| Compound | Symmetry | System | Theory | Remark | Result |
|---|---|---|---|---|---|
| ordered Ba₂Zn₀.₅Cd₀.₅ | Cmmm | -4.5% biaxial strain in the (001) plane | r2SCAN | - | density of states within about 0.2 eV of the Fermi energy 1.004 states/eV per atom; strain energy 19.29 meV/atom; ⟨σ∥⟩ (tension positive) -1.619 GPa |
| Ga₂AlAs₃ | P3̄m1 | - | HSE06 | - | density of states within about 0.2 eV of the Fermi energy 0.407 states/eV per atom |
| W2MnRu | Fm-3m | - | WC | - | density of states within about 0.2 eV of the Fermi energy 1.392 states/eV per atom; spin polarization around the Fermi energy 39.85 %; largest local magnetic moment (spin contribution) 1.438 μB |
| ScInSb2Te6 | Imm2 | - | SG4 | doubtful | density of states within about 0.2 eV of the Fermi energy 0.401 states/eV per atom |
| SrMgPdGe₂ | I4̄m2 | +3% shear strain between [100] and [001] | HSE03 | - | density of states within about 0.2 eV of the Fermi energy 0.292 states/eV per atom; strain energy 3.119 meV/atom; σ_shear 1.543 GPa |
| Pt2Cu3 | R-3m | +2.4% biaxial strain in the (0001) plane, other dimensions held | r2SCAN+D3(BJ) | - | density of states within about 0.2 eV of the Fermi energy 0.378 states/eV per atom; strain energy 22.14 meV/atom; ⟨σ∥⟩ (tension positive) 10.56 GPa |
| SrMgAl4 | P6/mmm | - | vdW-DF-cx | - | density of states within about 0.2 eV of the Fermi energy 0.493 states/eV per atom |
| Cu₃Ni | Pmm2 | - | MS-PBEl | - | density of states within about 0.2 eV of the Fermi energy 0.545 states/eV per atom; average Fermi velocity 4.428 10⁵ m/s |
| W₂Nb | Cmcm | -1.2% biaxial strain in the (100) plane | r2SCAN | - | density of states within about 0.2 eV of the Fermi energy 0.391 states/eV per atom; strain energy 7.711 meV/atom; ⟨σ∥⟩ (tension positive) -6.307 GPa |
| SrYRu2Si2 | P4mm | - | BEEF-vdW | - | density of states within about 0.2 eV of the Fermi energy 0.707 states/eV per atom |
| PtCu₂Al₂ | Cm | - | r2SCAN | - | density of states within about 0.2 eV of the Fermi energy 0.251 states/eV per atom; isotropically averaged Drude plasma energy 6.058 eV; orientationally averaged ρλ figure of merit 12.33 10⁻¹⁶ Ω m² |
| ZrCuZn₂ | F4̄3m | on the lattice of ZrAuZn2 | PBEsol | - | density of states within about 0.2 eV of the Fermi energy 0.386 states/eV per atom; average Fermi velocity 6.123 10⁵ m/s; isotropically averaged Drude plasma energy 4.957 eV; orientationally averaged ρλ figure of merit 12.81 10⁻¹⁶ Ω m² |